When atomic oxygen on a +2% strained W(110) surface is calculated with r2SCAN (VASP), the O adsorption energy at 1/4 ML is -4.38 eV, the O adsorption energy from 1/4 to 1/2 ML is -4.31 eV, the O adsorption energy from 1/2 to 1 ML is -3.72 eV and the upright O vibration at 1/4 ML is 500 cm⁻¹.
We ran LDA (SIESTA, on a learned potential's structure, single-ζ) on Cu Σ9(221) GB + O_i (site 1) + S_Cu (tight site) and found that its specific resistance is 1.345 fΩ m².
We ran PET-MAD (a learned potential) on a Σ13(510) grain boundary in copper with one carbon atom occupying interstice 2 and another replacing the host atom at the expanded site and found that its segregation energy per defect is -1.04 eV, its boundary energy is -0.0954 J/m² and its excess volume is 0.851 Å.
We ran DFT (r2SCAN) on substitutional P on Si site 3 (3 Ti, 1 Ge and 2 Si neighbors) in the amorphous Ti₀.₅₀(Si,Ge)0.50 contact layer on Si₀.₅Ge₀.₅ (sample 17) and found that its volume added by the dopant is -2.34 Å³, its energy left once the dopant is taken out is 0.00048 eV and its volume change left once the dopant is taken out, in size is 0.31 Å³.
We ran a tunnelling model on HSE06 + spin-orbit coupling on As substituting for Si in the amorphous Ti₀.₅₀(Si,Ge)0.50 contact film on Si₀.₅Ge₀.₅ (site 7 with 7 Ti, 2 Ge and 1 Si neighbors, wide sample 3) and found that its log10 of the contact resistivity in Ω cm² is -8.80.
When a 2-fold supercell of the Σ11(113) copper grain boundary with one atom removed from the small-volume site is calculated with r2SCAN (our DFT code, relaxing), the segregation energy per defect is -0.0239 eV, the boundary energy is 1.23 J/m² and the excess volume is 0.564 Å.
When Se in a void of the film (site 1, with 7 Si as neighbours) at a contact of amorphous Ti0.50Si0.50 on Si, wide sample 9 is calculated with PET-MAD (a learned potential, unrelaxed), the segregation energy from the bulk is 0.925 eV.
When O hopping along Ge(for Si⁰)-Si²⁺-O at a Si(001)/SiO2 interface, model B (entry 30: Si-Si 2.37 Å, Si-O-Si 143°) at +3.0% strain is calculated with PET-MAD (a learned potential), the energy change in the hop is 4.70 eV and the migration barrier is 4.88 eV.
When a Σ13(510) grain boundary in Mo with a vacancy at the tight site is calculated with PET-MAD (a learned potential), the segregation energy per defect is -2.64 eV, the boundary energy is 1.68 J/m² and the excess volume is 0.153 Å.
We ran PET-MAD (a learned potential) on Sb hopping along Si⁰-Si³⁺-O at a Si(111)/SiO2 interface, model A (entry 13: Si-Si 2.34 Å, Si-O-Si 133°) at -7.0% strain and found that its formation energy relative to the atom in crystalline Si is 3.68 eV and its energy change in the hop is 1.47 eV.
We ran hybrid DFT (HSE06) on Si migration along the Si¹⁺–O–Si³⁺ path at the Si(110)/SiO₂ interface under +3.2% strain (model C, across 29, ∠Si–O–Si = 144°) and found that its formation energy relative to the atom in crystalline Si is 2.29 eV, its energy change in the hop is 0.866 eV and its migration barrier is 2.24 eV.
We ran a tunnelling model on HSE06 + spin-orbit coupling on sample 1 of the contact of amorphous Pt₀.₅₀Si₀.₅₀ on silicon with Si replaced by S at plane 1, site 1 (4 Si neighbours) and found that its log10 of the contact resistivity in Ω cm² is -9.04.
When the Sr jump across Si(II)-O-Si(IV) bridge no. 15 (bond angle 142°) in model A of the SiO₂/Si(001) interface is calculated with PET-MAD (a learned potential), the formation energy relative to the atom in crystalline Si is -5.87 eV and the migration barrier is 4.18 eV.
When Sn for Si in the film (site 3, with 7 Ti and 3 Si as neighbours) at a contact of amorphous Ti0.50Si0.50 on Si, sample 14 is calculated with r2SCAN (VASP, relaxed), the segregation energy from the bulk is 0.42 eV, the shift of the electron barrier is 0.100 eV and the volume added by the dopant is 6.71 Å³.
We ran PET-MAD (a learned potential) on atomic oxygen on a +2% strained Rh(111) surface and found that its O adsorption energy at 1/4 ML is -3.10 eV, its O adsorption energy from 1/4 to 1/2 ML is -2.54 eV, its O adsorption energy from 1/2 to 1 ML is -1.61 eV and its upright O vibration at 1/4 ML is 491 cm⁻¹.
We ran PET-MAD (a learned potential) on the O-doped Ru (101̄2) grain boundary (dopant at interstitial position 3, small-volume Ru site vacant) and found that its segregation energy per defect is -1.65 eV, its boundary energy is -0.237 J/m² and its excess volume is 0.561 Å.
We ran PET-MAD (a learned potential) on a (202̄3) grain boundary in ruthenium with oxygen filling interstices 1 and 2 and sulfur replacing the host atom at the crowded site and found that its segregation energy per defect is -1.54 eV, its boundary energy is -0.946 J/m² and its excess volume is 0.975 Å.
When the C jump along Si(0)–Si(III)–O in Si(001)/SiO₂ interface model A (entry 25, d(Si–Si) = 2.34 Å, ∠Si–O–Si = 140°) is calculated with PET-MAD (a learned potential), the energy change in the hop is 3.67 eV and the migration barrier is 3.97 eV.
When Si(001)/SiO₂ interface model A, Si migration path CH₂-Si(4+)-O (one O replaced by CH₂, around #7, Si-O-Si 131 and 134 deg) is calculated with HSE06 (VASP, on relaxed structures), the formation energy relative to the atom in crystalline Si is 4.78 eV and the energy change in the hop is -1.33 eV.
When Ge hopping along Ge(for Si³⁺)-O-Si⁴⁺ at a Si(111)/SiO2 interface, model A (across 3: Si-O-Si 124°) at -5.0% strain is calculated with PET-MAD (a learned potential), the formation energy relative to the atom in crystalline Si is 2.59 eV and the energy change in the hop is 0.418 eV.
When a Σ17(410) grain boundary in Mo, second form, with C in hole 1 and C in hole 2 and O for its tight atom is calculated with DFT (r2SCAN), the segregation energy per defect is -2.26 eV, the boundary energy is -0.32 J/m², the excess volume is 0.545 Å and the specific resistance is 1.183 fΩ m².
We ran PET-MAD (a learned potential) on the O₂/Ru(0001) system at 1/4 ML O precoverage and found that its O2 dissociation barrier is 0.00 eV and its O2 dissociative adsorption energy is -6.54 eV.
We ran LDA (SIESTA, unrelaxed, basis: double-ζ polarised, transmission mesh ang: 130) on the Cu Σ27(115) GB with S segregated to the large-volume substitutional site and found that its specific resistance is 0.4689 fΩ m².
We ran a tunnelling model on r2SCAN (VASP, relaxed, spin orbit: False) on the indium interstitial at site 2 (2 Ti and 7 Si neighbours) in an amorphous Ti₀.₅₀Si₀.₅₀ contact layer on silicon (sample 10) and found that its log10 of the contact resistivity in Ω cm² is -8.57.